crystal	symmetry	case	theory	remark	result
OH/H-terminated Si(100)-(2×1) (one of each per dimer, all OH on the same side of the dimer row)	-	band of the Si-H stretch of SiH bonded to three Si (one mode per cell) at the reacting site before the step O-H* + HfCl4 → O-HfCl3* + HCl, 1.2 nm² per periodic cell	rev-vdW-DF2	-	harmonic frequency ω 2074 cm⁻¹
SiO₂(101) (α-cristobalite, 4.9 single silanols/nm²)	-	band of the Hf-O stretch of OH bonded to Hf (the 3rd highest in wavenumber of 3 such; 2 modes per cell) at the reacting site before the step Hf-O-H* + SiCl4 → Hf-O-SiCl3* + HCl (earlier: HfCl4 binds at O-H and loses Cl as HCl, then H2O replaces the grafted group's Cl with OH, releasing HCl (three times)), 1.6 nm² per periodic cell	rev-vdW-DF2	such values missed their lab check in r2SCAN+rVV10	intensity-weighted mean harmonic frequency 531 cm⁻¹
bare (1̄11) surface of monoclinic HfO₂	-	band of the antisymmetric deformation of CH3 bonded to N (the lower in wavenumber of 2 such; 2 modes per cell) at the reacting site after the step SiMe3(NMe2) → SiMe3* + NMe2*, 1.3 nm² per periodic cell	DFT-PBEsol	such values missed their lab check in r2SCAN+rVV10; the product may have lower forms	intensity-weighted mean harmonic frequency 1401 cm⁻¹
β-phase Si₃N₄ (0001) surface with areal densities of 6.0 NH₂/nm² and 6.0 NH/nm²	-	band of the Si-N stretch of NH2 bonded to Si (mixed with the motion of the slab's own bonds; one mode per cell) at the reacting site before the step N-MoF5* + N2H4 → N-MoF4(NHNH2)* + HF (earlier: MoF6 binds at N-H and loses F as HF; one surface proton had also moved), 1.5 nm² per periodic cell	r2SCAN+rVV10	such values missed their lab check in r2SCAN+rVV10; less sure, as it couples to atoms that were held	harmonic frequency ω 873 cm⁻¹; harmonic wavenumber with deuterium substituted for hydrogen 827 cm⁻¹
α-alumina	R3̄c	O-H pair (Oᵢ–Hᵢ), charge +1, C1 symmetry, local vibrational mode: the 4th highest of 4, mainly a stretch of O-O	DFT-r2SCAN	its lab check passed, but had no case like this	harmonic frequency ω 1010 cm⁻¹; harmonic wavenumber after ¹⁶O → ¹⁸O isotopic substitution of the defect's oxygen 983 cm⁻¹; harmonic vibrational frequency with one ¹⁶O atom 1.45 Å from the defect's O replaced by ¹⁸O 984 cm⁻¹